MgSiO3 post-perovskite (Cmcm, No. 63), Ti dopant on a Mg site (Ti_Mg), site fraction 1/10 | LDA | total magnetic moment per cell 2 μ_B | maximum spin magnetic moment on a single atom 1.550 μ_B
baddeleyite-type TiO2 (P21/c) | PBEsol | lattice constant a 4.780 angstrom | b lattice parameter 4.861 angstrom | c-axis lattice parameter 5.002 angstrom | β angle of the conventional unit cell 100.1 °
Ge1 O4 Sr2(010) surface (Fddd, No. 70), 7.8 Å thick film | r²SCAN+D3(BJ)-ATM | γ_surf 1.22 J/m^2
O4 Sc4 Se4 Ti1(100) surface (C2/m, No. 12), 19.7 Å thick film | HSE06 (remark: doubtful) | calculated lowest direct band-gap energy E_dir 0.263 eV
Ru1 Ta2(101) surface (P4/mmm, No. 123), 12.1 Å thick film | LDA | E_vac − EF 4.51 eV
Mg2Pd (I4/mcm) | HSE06 (remark: doubtful) | DOS within ~0.2 eV of EF 0.218 states/eV per atom
C2 I3 N2 Rb1 (Pmmn, No. 59), Se dopant on an I site (Se_I) (1-fold site), site fraction 1/12 | PBEsol | substitution energy E_sub 1.08 eV
Al3 Ni1 Y1(001) surface (Pnma, No. 62), 10.6 Å thick film | r2SCAN | DOS within ~0.2 eV of EF 0.443 states/eV per atom
Hf3 N8 Sc5 (R-3m, No. 166), P dopant on a N site (P_N) (next to 3 Hf and 3 Sc), site fraction 1/16 | HSE06 | substitution energy E_sub 3.56 eV
Fe4Pt2Pd2Ni (C2/m), (100) surface, 21.5 Å film | EAM (force field) | γ_surf 2.17 J/m^2
C1 N4 Ti5(110) surface (I4/mmm, No. 139), 8.4 Å thick film | HSE06 | DOS within ~0.2 eV of EF 0.284 states/eV per atom
TiPdIn, (10-10) film, about 8 Å thick, with Ga for the outermost In | HSE06 | DOS within ~0.2 eV of EF 0.585 states/eV per atom
Zn3Al3AsP2S3 (Cm) | PBEsol | average distance between As and its 4 nearest neighbours 2.409 angstrom | average distance between P and its 4 nearest neighbours 2.336 angstrom
As1 Rh1 Te1 (P213, No. 198) | PET-OMAD-S (machine-learned potential) | ΔHf -0.49 eV atom⁻¹
Bi1 Se4 Te1 (P2/m, No. 10), freestanding sheet, 4 layers thick | r²SCAN+D3(BJ) | E_vac − EF 5.82 eV
N5 Ti2 Zr3 (I4/mmm, No. 139), neutral Zr vacancy defect (Vac_Zr) (site 1 of 2), supercell size: 50 atoms | r²SCAN+D3(BJ)-ATM | DOS within ~0.4 eV of EF 0.346 states/eV per atom
Ir2 Si2 Sr1 (I4/mmm, No. 139), neutral native Ir interstitial (Ir_i), 25-atom supercell, referenced to the pure elements | HSE06 (remark: doubtful: it includes the strain energy of another functional's geometry) | E_form 2.01 eV
Ni3In (Pm-3m), Zr substituting for Ni, 1 in 24 | PBEsol | DOS within ~0.4 eV of EF 1.130 states/eV per atom | total magnetic moment per cell 0.000 μ_B | maximum spin magnetic moment on a single atom 0.000 μ_B
C4 Mo3 Nb1 Ti4 (R3m, No. 160), neutral Nb on the Ti site (Nb_Ti) (site 2 of 2), supercell size: 24 atoms | r²SCAN+SOC | DOS within ~0.4 eV of EF 0.708 states/eV per atom
Au1 Pd3 Sn6 (R-3m, No. 166) | PET-OMAD-S (machine-learned potential) | polycrystalline shear modulus in the Voigt-Reuss-Hill approximation 23.26 GPa | VRH Young's modulus 64.21 GPa | c11 112.6 GPa | c12 77.07 GPa | c13 72.79 GPa | c33 137.4 GPa
In1 Mg5 Pt6(001) surface (Immm, No. 71), 18.8 Å thick film | r2SCAN | mean nearest-neighbour distance 2.715 angstrom | film thickness (nucleus to nucleus) 17.32 angstrom | shortest interatomic distance 2.616 angstrom
Ga1 N6 Sc3 Y2 (C2/m, No. 12) | HISS | calculated electronic band gap 1.94 eV
Al3 As1 N2 (P3m1, No. 156), neutral As vacancy defect (Vac_As) (site 2 of 2), 48-atom supercell, referenced to the pure elements | LDA (remark: doubtful: it includes the strain energy of another functional's geometry) | E_form -0.17 eV
Ru2CoAl3 (P4/nmm), neutral Ru-on-Al antisite (8-fold site), 24-atom cell | HISS (remark: doubtful) | total magnetic moment per cell 5.385 μ_B
Ba1 Cu1 Se3 Y1(010) surface (P21/m, No. 11), 8.2 Å thick film | PBEsol | IP 4.74 eV
PuOF (P4/nmm) | HSE06 (remark: doubtful: the result may have an error that comes from the set-up or the analysis) | maximum spin magnetic moment on a single atom 4.359 μ_B
Fe1 Hf1 P1 (Pnma, No. 62) | PBEsol | DOS within ~0.4 eV of EF 0.670 states/eV per atom
Ag5 Al4 Cu1 (Pm, No. 6), neutral Ag vacancy defect (Vac_Ag) (site 5 of 5), 40-atom supercell, referenced to the pure elements | PET-OMat-S (machine-learned potential) | E_form 0.75 eV
Pb4 S1 Se2 Te1(110) surface (P4/mmm, No. 123), 12.3 Å thick film | r2SCAN | electron affinity (EA) 3.36 eV
Cd4SSe2Te (Amm2) | TM | calculated widest DOS gap near the Fermi level EF 0.372 eV | calculated energy separation between the highest filled and lowest empty states 0.372 eV
Cs2 I6 Li1 Y1 (Fm-3m, No. 225), neutral Y on the Li site (Y_Li), 40-atom supercell, referenced to the pure elements | SevenNet-0 (machine-learned potential) | E_form 0.32 eV
Al3 Ga1 In3 N7 (R3m, No. 160), neutral Al vacancy defect (Vac_Al) (site 2 of 3), supercell size: 42 atoms | LDA (remark: doubtful: the moment doesn't fit the electron count, so bands are partly filled on this k-mesh) | total magnetic moment per cell 2.75 μ_B | maximum spin magnetic moment on a single atom 0.741 μ_B